First-principles data

Crystal	Space group	Case	Functional	Remark	Result
AgIn4AlSe8	P-42m	neutral Se vacancy (next to 1 Al and 2 In), 28-atom cell	DFT-r2SCAN	-	mean radial displacement of the defect's first coordination shell (positive outward) 0.185 Å; maximum displacement of a host atom from its unrelaxed position 1.647 Å
Hf5SnSb2	C2/c	Al substituting for Sn, 1 in 4	DFT (LDA)	doubtful: it includes the strain energy of another functional's geometry	substitutional energy -0.61 eV
HfTiGe	P4/nmm	V_Ge^0, calculated in a cell of 24 atoms	r2SCAN-L	-	density of states within about 0.4 eV of the Fermi energy 0.863 states/eV per atom
InCrBF6	P1	-	r2SCAN+rVV10	-	highest spin magnetic moment among all atomic sites 3.170 μB
La2Rh4NiAs3	C222	Au substituting for Rh (site 2 of 3), 1 in 12	BEEF-vdW	doubtful: it includes the strain energy of another functional's geometry	substitutional energy 1.33 eV
Fe2Ir3 (10-11)	R-3m	9.2 Å thick film	DFT-r2SCAN	-	total magnetic moment per atom 1.43 μ_B/atom
Ra2PbTeO6	Fm-3m	-	DFT-PBEsol	-	incompressibility 108 GPa
cubic Laves phase TiCo2	-	Ba_Ti, 1 of 8 replaced	DFT-PBEsol	-	substitutional energy 3.95 eV